{"compound": "BaFMnP", "space_group": "No. 129", "system": "neutral F-site vacancy, periodic cell with 32 atoms", "method": "DFT-r2SCAN", "remark": "doubtful: the average over energy may be far from the value at the Fermi level itself, and can even change the other way", "spin polarization near the Fermi level [%]": -55.50}
{"compound": "CrCo2Zn2 intermetallic", "space_group": "No. 139", "system": "neutral antisite Cr on the Zn sublattice, periodic cell with 25 atoms", "method": "r²SCAN+rVV10", "remark": "doubtful", "spin polarization near the Fermi level [%]": 23.66, "max. atomic spin moment ms [Bohr magnetons]": 3.163}
{"compound": "Fe4Co", "space_group": "Fmmm", "method": "DFT-r2SCAN", "spin polarization near the Fermi level [%]": -48.93, "max. atomic spin moment ms [Bohr magnetons]": 2.803}
{"compound": "MnNi5 intermetallic", "space_group": "No. 65", "system": "(100)-oriented surface, t_film = 7.0 Å", "method": "vdW-DF2", "remark": "doubtful", "spin polarization near the Fermi level [%]": -43.06}
{"compound": "calcium cobalt nickel nitride Ca2CoNiN2", "space_group": "No. 47", "system": "neutral interstitial He atom, periodic cell with 24 atoms", "method": "EV93", "spin polarization near the Fermi level [%]": -5.53, "net spin magnetic moment per cell [Bohr magnetons]": 1.557, "max. atomic spin moment ms [Bohr magnetons]": 0.557}
{"compound": "Heusler Co2FeGe", "method": "GAM", "remark": "doubtful", "spin polarization near the Fermi level [%]": -46.77}
{"compound": "TiAu3Zn2 intermetallic", "space_group": "No. 123", "system": "(110)-oriented surface, t_film = 10.8 Å", "method": "DFT-HSE06", "remark": "doubtful", "spin polarization near the Fermi level [%]": 14.58}
{"compound": "magnesium molybdenum fluoride MgMoF6", "space_group": "No. 148", "method": "rev-vdW-DF2", "spin polarization near the Fermi level [%]": 100, "max. atomic spin moment ms [Bohr magnetons]": 1.719}
{"compound": "SrLa3Zn2 intermetallic", "space_group": "No. 123", "system": "substitutional Cu impurity at the Zn site, 1 in every 8 substituted", "method": "DFT-r2SCAN", "spin polarization near the Fermi level [%]": 5.55}
{"compound": "CoPt3 intermetallic", "space_group": "No. 139", "system": "(100)-oriented surface, t_film = 5.7 Å", "method": "DFT-PBEsol", "remark": "doubtful", "spin polarization near the Fermi level [%]": -40.84}
{"compound": "Fe4Al3 intermetallic", "space_group": "No. 139", "system": "(001)-oriented surface, t_film = 9.8 Å", "method": "DFT (LDA)", "remark": "doubtful", "spin polarization near the Fermi level [%]": -29.68}
{"compound": "ScVAu4", "space_group": "P4/mmm", "system": "(110) surface, 9.7 Å film", "method": "DFT-r2SCAN", "remark": "doubtful", "spin polarization near the Fermi level [%]": -3.38}
{"compound": "MnRh2Ga intermetallic", "space_group": "No. 225", "system": "(110)-oriented surface, t_film = 4.2 Å", "method": "HISS", "spin polarization near the Fermi level [%]": -19.77, "max. atomic spin moment ms [Bohr magnetons]": 4.461}
{"compound": "tantalum vanadium tin selenide TaVSn2Se8", "space_group": "No. 2", "method": "r²SCAN+D3(BJ)", "spin polarization near the Fermi level [%]": 34.01, "max. atomic spin moment ms [Bohr magnetons]": 1.762}
{"compound": "magnesium nickel oxide MgNi2O4", "space_group": "No. 12", "system": "substitutional Zn impurity at the Ni site (site 1 of 3), 1 in every 8 substituted", "method": "vdW-DF2", "spin polarization near the Fermi level [%]": 79.20, "net spin magnetic moment per cell [Bohr magnetons]": 5.986, "max. atomic spin moment ms [Bohr magnetons]": 0.766}
{"compound": "RuCo2Al3 intermetallic", "space_group": "No. 123", "system": "(110)-oriented surface, t_film = 4.1 Å", "method": "DFT-HSE06", "spin polarization near the Fermi level [%]": 31.95}